First-principles data

According to r²SCAN+rVV10, a surface Si atom (bonded to 3 Co and 2 Si, and to Al of the adsorbate; level with the adsorbate-free surface's top heavy atom; one of 3 alike) beside reacted AlEt3 (split into C2H5Al (on Co and Si) and 2 × C2H5 (on Si)) on uncovered (111) face of CoSi2 with a terminal silicon–cobalt–silicon trilayer (coverage = 0.91/nm2) (remark: other products may be lower) has a smallest bond length d(Si–Co) of 2.19 Å, a maximum Si–Co bond length of 2.27 Å, a length of the shortest silicon–silicon bond of 2.54 Å, a longest Si-Si bond distance of 2.55 Å and a bond length between surface Si and adsorbate Al of 2.54 Å.